Calculated properties

At the PET-OMat-S (machine-learned potential) level, La₄CSe₃ [P2/c, monoclinic] shows an incompressibility of 69 GPa.
According to DFT-r2SCAN, Ca2PoTe [P4/mmm] has an incompressibility of 38 GPa.
According to PET-OMat-S (machine-learned potential), Pt3Cu2In [Cmmm] has an incompressibility of 175 GPa.
According to PET-OMat-S (machine-learned potential), Cs₆GaBAs₄ [C2, monoclinic] (remark: doubtful: it relaxed to a cell whose proportions differ from the given one's by over 8%) has an incompressibility of 10 GPa.
At the DFT-r2SCAN level, Pd₅S [P1̄, triclinic] shows an incompressibility of 157 GPa.
At the PET-OMat-S (machine-learned potential) level, Ti₆CrMn₃Ir₂ [Amm2, orthorhombic] shows an incompressibility of 179 GPa.
According to DFT-PBEsol, Ba₆Au₃SbAs₂ [Immm, orthorhombic] has an incompressibility of 39 GPa.
At the DFT-PBEsol level, Ru₄RhPt₃ [P4mm, tetragonal] shows an incompressibility of 312 GPa.
At the SevenNet-l3i5 (machine-learned potential) level, Hf₄AuSnN₂ [P6̄m2, hexagonal] shows an incompressibility of 160 GPa.
At the DFT-PBEsol level, SrY₄In₅ [P4/mmm, tetragonal] shows an incompressibility of 54 GPa.
At the PET-OMat-S (machine-learned potential) level, Pd₆Ag₂Cu₃ [R3̄m, rhombohedral] shows an incompressibility of 140 GPa.
At the DFT-PBEsol level, TiCr₂MnO₈ [Cm, monoclinic] shows an incompressibility of 198 GPa.
At the DFT-PBEsol level, Ga2GeBi [I-42d] shows an incompressibility of 49 GPa.
At the N12 level, SrCaCu₂O₄ [I4/mmm, tetragonal] shows an incompressibility of 124 GPa.
According to DFT-PBEsol, Mn4FeRu3Ni4Ga4 [P-43m] has an incompressibility of 210 GPa.
At the DFT-PBEsol level, Sc3AlO6 [Cmc21] shows an incompressibility of 173 GPa.